Task: estimate the a search for hops corrected in HSE06 (with a learned potential, which alone relaxed some or all structures) result for Sr6YGa(BO3)6 [R-3] (ion: H, by: interstitial, directions: 3).
Answer: HSE06 hydrogen interstitial migration energy for three-dimensional diffusion 0.481 eV

Q: What does HSE06 (on a learned potential's structures, which DFT didn't relax again where its forces were small, with any size correction from that potential's own relaxations, and in HSE06's lattice) give for Dy3GaO6 [Cmc21]?
A: The HSE06 hydrogen interstitial migration energy for three-dimensional diffusion is 0.711 eV.

Q: What does HSE06 (on a learned potential's structures, which DFT didn't relax again where its forces were small, with any size correction from that potential's own relaxations, and in HSE06's lattice) give for NdAlGe2O7 [P21/c, No. 14]?
A: The HSE06 hydrogen interstitial migration energy for three-dimensional diffusion is 0.939 eV.

Task: estimate the HSE06 (on a learned potential's structures, which DFT didn't relax again where its forces were small, with any size correction from that potential's own relaxations, and in HSE06's lattice) result for zircon-type GdVO4.
Answer: HSE06 hydrogen interstitial migration energy for three-dimensional diffusion 0.563 eV

Task: estimate the a search for hops corrected in HSE06 (with a learned potential, which alone relaxed some or all structures) result for SnVO4 [P-1, No. 2] (ion: H, by: interstitial, directions: 3).
Answer: HSE06 hydrogen interstitial migration energy for three-dimensional diffusion 1.518 eV

Task: estimate the HSE06 (on a learned potential's structures, which DFT didn't relax again where its forces were small, with any size correction from that potential's own relaxations, and in HSE06's lattice) result for Ca2V3O8 [C2/m].
Answer: HSE06 hydrogen interstitial migration energy for three-dimensional diffusion 0.876 eV

Q: What does a search for hops corrected in HSE06 (with a learned potential, which alone relaxed some or all structures) give for Sc3Al5O12 [Ia-3d, No. 230]?
A: The HSE06 hydrogen interstitial migration energy for three-dimensional diffusion is 0.714 eV.

Task: estimate the HSE06 (on a learned potential's structures, which DFT didn't relax again where its forces were small, with any size correction from that potential's own relaxations, and in HSE06's lattice) result for LaVO4 [I41/a, No. 88].
Answer: HSE06 hydrogen interstitial migration energy for three-dimensional diffusion 0.563 eV